Q: What does r²SCAN give for layer-ordered wurtzite AlN with B on 16.7% of cation sites, filling one basal plane after the next adjacent one (stress-free, Al40B8N48 cell, single domain) (remark: the same calculation in r2SCAN+rVV10 missed its lab check)?
A: The piezoelectric strain constant d33 is 5.0 pm/V, the piezoelectric strain constant d31 is -1.9 pm/V, the piezoelectric strain constant d15 is -2.5 pm/V and the effective thin-film piezoelectric constant d33,f, clamped in plane, along c is 3.91 pm/V.

Task: estimate the GGA-PBEsol result for the band of the Si-N stretch of NH2 bonded to Si (mixed with the motion of the slab's own bonds; 2 modes per cell) at the reacting site before the step N-H* + HfCl4 → N-HfCl3* + HCl on NH₂/H-terminated Si(100)-(2×1) (one of each per dimer, all NH₂ on the same side of the dimer row) (1.2 nm² cell) (remark: not checked against measurements; rough, from few k-points).
Answer: integrated IR absorption intensity per cell, summed over both in-plane polarisations 69 km/mol

Task: estimate the HSE06 ΔSCF on r2SCAN geometries result for an O atom (neighbours Zn at 1.98 Å (which has 5 O), Zn at 2.09 Å (4 O), In at 2.14 Å (4 O), In at 2.36 Å (3 O); 3.03 Å from the defect) at an O vacancy holding one H (charge -1; as H on metal; the missing O was bonded to 2 In, 1 Ga and 1 Zn; nearest metals Zn at 1.6 Å, Ga at 2.2 Å, In at 2.4 Å, Ga at 3.1 Å and In at 3.3 Å) in amorphous InGaZnO4 (remark: not checked against measurements; a learned potential made the glass; metals trap two of the electrons, and in HSE06 such forms are almost never as stable as charge +1; without the cell's charged background, about 0.2 eV higher per unit of positive charge).
Answer: oxygen 1s core-level binding energy minus its mean value in the film without defects -0.23 eV

Q: What does r2SCAN + Boltzmann transport with a constant relaxation time give for tetragonal YB₄ (P4/mbm) (r2SCAN structure) (remark: this method missed its lab check on Hall coefficients for a constant mean free path; so anisotropic that a polycrystal's value can lie far from the mean)?
A: The initial slope dρ_H/dB of the ordinary Hall resistivity for B ∥ a at 295 K (negative if electron-like) is -3.46 ×10⁻¹⁰ m³/C, the ordinary Hall coefficient R_0 in the low-field limit (T = 295 K, H ∥ c, negative for electrons) is -20.9 ×10⁻¹⁰ m³/C and the ordinary Hall coefficient R_0 in the weak-field limit at 295 K, averaged over directions (negative for electron-like carriers) is -9.28 ×10⁻¹⁰ m³/C.